{"compound": "KYS2", "space_group": "R-3m", "method": "r²SCAN+rVV10", "heat of formation [eV/atom]": -2.21}
{"compound": "Fe11 O24 Ti5", "space_group": "P1, #1", "system": "neutral O vacancy (V_O)", "method": "r2SCAN meta-GGA", "vacancy-induced Δμ_tot [μB]": 2}